| formula | space group | functional | formation energy [eV/atom] | lab value |
|---|---|---|---|---|
| PrRhGe3 | I4mm | r2SCAN | -0.74 | - |
| C10H6OS2 | P212121, orthorhombic | r²SCAN+rVV10 | 0.03 | - |
| KNpSnCl6 | P-31c | r²SCAN+U | -1.93 | - |
| Al4V2Ti | I4/mmm, tetragonal | r2SCAN | -0.33 | - |
| WAlYO6 | P-31c, trigonal | r2SCAN | -3.07 | - |
| Al9Pd2Sc3 | Immm, orthorhombic | r2SCAN | -0.59 | - |
| Bi2CrZr3Hf3 | P-62m, hexagonal | r2SCAN | -0.25 | - |
| Fe4TiMg | F-43m, cubic | r2SCAN | -0.03 | - |
| GeBrCl | P-1, triclinic | r²SCAN+rVV10 | -0.74 | - |
| LaSe2Br2 | P-1, triclinic | r²SCAN+rVV10 | -1.54 | - |
| NiCa2Ge2 | C2/m, monoclinic | r2SCAN | -0.64 | - |
| cubic potassium antimonide | - | r²SCAN+rVV10 | -0.55 | K3Sb (phase not stated): formation enthalpy = -188.4 kJ/mol |